First-principles data

- Bi2CuAlS5 in Immm, no. 71: r2SCAN+rVV10 volume 23.0 Å3/atom
- Cr2NiIn in F-43m, no. 216: r2SCAN largest local moment 3.37 Bohr magnetons, magnetic polarization J 0.16 T, unsigned degree of spin polarisation at E_F 0.00 %, energy of the lowest non-ferromagnetic order relative to the ferromagnetic state -214 meV per magnetic atom
- V4Mn2C3 in P4/mmm: r2SCAN ΔH_f -0.43 eV/atom
- NiAl2ZrN4 in C2/m: r2SCAN ΔH_f -1.25 eV/atom
- Ag6Au2Te3S in C2, no. 5: HSE06 computed energy band gap 0.69 eV
- Co2Sn3Te3 in R-3, no. 148: r2SCAN ΔH_f -0.21 eV/atom
- ZrCo3Ge3 in C2/m, no. 12: r2SCAN density 8.49 g/cm^3, energy relative to competing phases 80 meV atom⁻¹, atomization energy per atom 4.78 eV/atom, N(E_F) 0.48 per eV per atom
- In4AsS3 in I4/mmm, no. 139: r2SCAN magnetic moment 0.00 μ_B/atom